the gas-phase reaction Cu(iPr-amd) → Cu(CH3) + CH3CH(CH3)NC(CH3)NCHCH3 (iPr-amd: N,N'-diisopropylacetamidinate) was studied in CCSD(T)//PBE0-D3(BJ) (remark: not checked against measurements), where its reaction enthalpy ΔrH at T = 298 K equals 150.0 kJ/mol.
the gas-phase dissociative ionization e⁻ + Ge(CH2Ph)Cl3 → Ge(CH2Ph)Cl2 + Cl⁺ + 2 e⁻ was studied in r2SCAN-D4//ωB97X-D3(BJ) (remark: not checked against measurements), where its thermodynamic energy threshold E_thr at 0 K equals 16.89 eV.
Within r2SCAN meta-GGA, Cᵢ in tetragonal TiAl (space group P4/mmm, No. 123) (C at the most stable site, with 2 Al and 4 Ti neighbors, relative to diamond) (remark: not checked against measurements; run without spin, though r2SCAN would give the crystal moments) is found to have a dissolution energy neglecting zero-point vibrations of -0.77 eV.
Randomly placed Al atoms on Hf sites in HfN (space group Fm-3m) (12.0 per 100 lattice sites, or 24% of the Hf sites) was studied in DFT (PBEsol), where its root-mean-square displacement of atoms from their ideal lattice positions equals 0.10 Å and its largest principal strain against the perfect crystal at equal volume (in any cell, uncertain by up to 2 points) equals 0.2 %.